| compound | space group | functional | remark | result |
|---|---|---|---|---|
| Rb3Cd2SbO6 | C2/m | r2SCAN | - | splitting of the top two valence bands 0.01 eV |
| TaAsO4 | C2/m | r2SCAN+rVV10 | - | valence-band hole effective mass at an angle of 7° to the reciprocal axis c* 1.4 m₀; hole mass 7° off the a-axis 1.9 m₀; effective mass of holes in the b direction 4.5 m₀ |
| orthorhombic Fe$_{2}$Ni$_{3}$Pt$_{3}$ | Pmmm | r2SCAN | - | m(Fe) 3.41 μ_B |
| orthorhombic KPbPdF$_{6}$ | Imma | r2SCAN | - | net spin moment 0.0 μ_B/atom |
| D022 VAl$_{3}$ | I4/mmm | r2SCAN | - | bulk modulus 132 GPa |
| cubic KLaFeAmO$_{6}$ | F$\bar{4}$3m | r2SCAN+U | - | atomic volume 14 Å3/atom |
| tetragonal Sc$_{4}$MgCu$_{5}$ | P4/mmm | r2SCAN | - | unscreened free-carrier plasma energy ħω_p 4.94 eV; minimum unscreened ħω_p over polarizations 4.69 eV; lowest volume plasmon energy E$_{p}$ 12.92 eV; −ε′/ε″ (633 nm) 0.44; solar absorptance of an opaque sample 38 %; fraction of daylight transmitted by a 10-nm-thick film 44 % |
| hexagonal Y$_{6}$AgGe$_{2}$ | P$\bar{6}$2m | r2SCAN | - | average QTAIM atomic volume of Y 20.4 Å^3; average QTAIM atomic volume of Ag 39.3 Å^3; average QTAIM atomic volume of Ge 38.2 Å^3 |
| Ba2Au3GaSb4 | P-4m2 | r2SCAN+rVV10 | - | unscreened free-carrier plasma energy ħω_p 4.59 eV; minimum unscreened ħω_p over polarizations 1.34 eV; lowest volume plasmon energy E$_{p}$ 11.36 eV; solar absorptance of an opaque sample 45 %; fraction of daylight transmitted by a 10-nm-thick film 28 %; energy width ΔE of the hyperbolic window 0.00 eV |
| Ti6CoP2 | P-62m | r2SCAN | With all its spins parallel, the crystal lies 4.7 meV per spin above this order in r2SCAN, which is far less than in the model. So its spins don't follow the model, and none of these values can be relied on | asymptotic Curie temperature -91 K |
| orthorhombic Y$_{2}$MnB$_{6}$ | Pbam | r2SCAN | - | N_4d(E$_{F}$) of Y in states/(eV·Y atom) 0.16; N_3d(E$_{F}$) of Mn in states/(eV·Mn atom) 0.76; N_2p(E$_{F}$) of B in states/(eV·B atom) 0.091 |
| cubic YNi$_{4}$Sn | F$\bar{4}$3m | r2SCAN | - | plasma frequency ω$_{p}$ 3.03 eV; rms electron group velocity at E$_{F}$ 2.54 ×10⁵ m/s; ρ·λ 14.8 ×10⁻¹⁶ Ω m² |
| tetragonal Ba$_{2}$HfO$_{2}$S$_{2}$ | I4/mmm | r2SCAN | - | electron effective mass in the ab plane 0.92 m₀; electron effective mass along the c axis 0.55 m₀ |
| rhombohedral RbNa$_{2}$AcI$_{6}$ | R3 | r2SCAN+rVV10 | - | Rb-site V$_{zz}$ 1.72 ×10²¹ V/m²; EFG asymmetry parameter η at the Rb site 0.00; modulus of the rubidium nuclear quadrupole coupling e²Qq/h 5.54 MHz; highest pure quadrupole resonance frequency of rubidium 2.77 MHz; Ac-site V$_{zz}$ 2.23 ×10²¹ V/m²; EFG asymmetry parameter η at the Ac site 0.00 |
| orthorhombic Tl$_{2}$BiNpO$_{8}$ | Cmmm | r2SCAN | - | N(E$_{F}$) including spin-orbit coupling 0.11 per eV per atom |
| Cl6Hg2KU | Fm-3m, cubic | HSE06 | - | largest magnitude of the magnetisation integrated over one U-centred atomic sphere 1.06 μ_B |
| orthorhombic Y$_{3}$RhPt$_{2}$Zn$_{2}$Sn | Amm2 | r2SCAN | - | imaginary part of the interband dielectric function at 3 eV 13; imaginary part of the interband dielectric function at 5 eV 8.0 |
| Sr3Ta2VO9 | P-3m1 | r2SCAN | - | asymptotic Curie temperature -445 K |
| trigonal Li$_{2}$SrPbSb$_{2}$ | P$\bar{3}$m1 | r2SCAN+rVV10 | - | splitting of the top two valence bands 0.03 eV |
| rhombohedral K$_{3}$Au$_{3}$Sb$_{2}$ | R$\bar{3}$m | r2SCAN+rVV10 | - | stiffness matrix element C$_{11}$ 40.9 GPa; stiffness matrix element C$_{12}$ 14.7 GPa; stiffness matrix element C$_{13}$ 17.1 GPa; stiffness matrix element C$_{33}$ 50.0 GPa; stiffness matrix element C$_{44}$ 13.4 GPa; stiffness matrix element C$_{14}$ -7.1 GPa |
| trigonal SrLaIr$_{2}$Ga$_{2}$ | P$\bar{3}$m1 | r2SCAN | - | plasma frequency ω$_{p}$ 4.22 eV; rms electron group velocity at E$_{F}$ 5.02 ×10⁵ m/s; ρ·λ 15.3 ×10⁻¹⁶ Ω m²; smallest intraband plasma frequency 2.99 eV; ħω_p (max) 4.72 eV; ρ × λ (best axis) 12.6 ×10⁻¹⁶ Ω m² |
| ZnInGaSe3S | P1 | r2SCAN+rVV10 shifted to the HSE06 gap | - | principal refractive index at 589 nm (58° from a) 2.70; principal refractive index at 589 nm (47° from a) 2.72; refractive index at 589 nm at 23° to the c axis 2.74 |
| orthorhombic W$_{5}$Cr | Cmmm | r2SCAN | - | N_5d(E$_{F}$) of W in states/(eV·W atom) 0.31; N_3d(E$_{F}$) of Cr in states/(eV·Cr atom) 0.76 |
| hexagonal DyPtIn | P$\bar{6}$2m | r2SCAN | - | 400–700 nm absorption cross section per volume of a sphere in water in the small-particle limit 15 μm²/μm³; 700–1350 nm absorption cross section per volume of a sphere in water in the small-particle limit 7.4 μm²/μm³ |
| LaYAg | Cmcm | r2SCAN | - | N_5d(E$_{F}$) of La in states/(eV·La atom) 1.22; N_4f(E$_{F}$) of La in states/(eV·La atom) 0.11; N_4d(E$_{F}$) of Y in states/(eV·Y atom) 1.02; N_4d(E$_{F}$) of Ag in states/(eV·Ag atom) 0.062 |
| Ba4MnPu3O12 | Fmm2 | r2SCAN | - | atomic volume 16 Å3/atom |
| trigonal AlSnSbO$_{6}$ | P$\bar{3}$1c | r2SCAN | - | band gap pressure coefficient 53.0 meV/GPa; calculated dE_g/d ln V -11.3 eV; calculated derivative of the smallest direct gap with respect to ln V -11.1 eV; incompressibility K 212 GPa |
| trigonal BaPtNpO$_{6}$ | P312 | r2SCAN | - | size of the spin moment per neptunium atom with spin-orbit interaction included 0.97 μ_B; spin contribution to the total magnetic moment with SOC 0.94 μB per formula unit |
| monoclinic Li$_{6}$Au$_{5}$Zn | C2/m | r2SCAN | - | calculated band gap 0.0 eV |
| tetragonal Zr$_{2}$NiRuBi$_{2}$ | I$\bar{4}$2d | r2SCAN | - | energy above hull (E$_{hull}$) 0.0 meV/atom; cohesive energy 5.02 eV atom⁻¹; ρ$_{calc}$ 9.96 g/cm³; formation enthalpy with spin-orbit coupling -0.488 eV atom⁻¹ |
| monoclinic CuNb$_{2}$O$_{6}$ | C2 | r2SCAN+U | - | calculated lowest direct bandgap 1.74 eV |
| orthorhombic ordered Hf$_{0.5}$Ti$_{0.5}$Si$_{2}$ | Amm2 | r2SCAN | - | Hf-site V$_{zz}$ 1.30 ×10²¹ V/m²; EFG asymmetry parameter η at the Hf site 0.67; modulus of the hafnium nuclear quadrupole coupling e²Qq/h 106 MHz; highest pure quadrupole resonance frequency of hafnium 21.6 MHz; Ti-site V$_{zz}$ -0.77 ×10²¹ V/m²; EFG asymmetry parameter η at the Ti site 0.41 |